Computed values

formula; case; method; remark; ⁶⁷Zn quadrupole coupling C_Q (eQV_zz/h) [MHz]; EFG asymmetry parameter η
low-density a-InGaZnO₄ model with ρ = 5.53 g·cm⁻³; Zn atom (bonded to 5 O at 1.90 to 2.27 Å), pristine structure from quench run 4; r2SCAN meta-GGA; "such values missed their lab check; a learned potential made the glass"; -21.4; 0.66